Calculated properties

Sr2ScZrO6 (P21/c), neutral Sr-on-Sc antisite, 40-atom cell by PBEsol → average DOS within approximately ±0.4 eV of the Fermi level 0.856 states/eV per atom
fluorite-type AuAl2, magnesium-for-aluminum substitution, 3.12% Mg substitution by r2SCAN → a-axis lattice constant 6.022 Å, mean distance between the dopant and its 4 nearest neighbours 2.672 Å, per-atom volume change ΔV/V0 0.521 %
Au2SnBi (P-6m2), (11-20) surface, 6.7 Å film by HSE06 → computed band-gap energy 0.00 eV
Ca5PdAg4 (P4/mmm) by PBEsol (remark: without LO-TO splitting) → top zone-centre optical mode 219 cm⁻¹
RhAsP(100) slab (P21), 16.2 Å thick film by r2SCAN (remark: doubtful) → computed smallest direct gap 0.294 eV
Nb8AsP7 (Amm2), selenium-for-phosphorus substitution (site 4 of 5), 1-in-14 replacement by r2SCAN → substitution energy E_sub 0.53 eV
ScZr2ZnN (P4/mmm), neutral O interstitial, 30-atom cell, from the pure elements by TM (remark: doubtful: it includes the strain energy of another functional's geometry) → E_f -4.29 eV
In2S3 (Cm), sheet, 3 layers by mTASK (remark: doubtful) → CBM effective mass 0.40 m_e
VO(11-20) slab (R-3m), 7.9 Å thick film by PBEsol → average DOS within approximately ±0.2 eV of the Fermi level 0.786 states/eV per atom, spin polarization near the Fermi level 20.81 %, largest local magnetic moment (spin contribution) 0.985 μB
PuCl3(0001) slab (P63/m), 4.2 Å thick film by PBEsol (remark: doubtful) → E_vac − EF 5.39 eV
Ti2MoNi9 (P4/mmm) by r2SCAN → average DOS within approximately ±0.4 eV of the Fermi level 1.068 states/eV per atom
CrPS3Te (C2/m), sheet, 1 layer by r²SCAN+rVV10 → EA 5.08 eV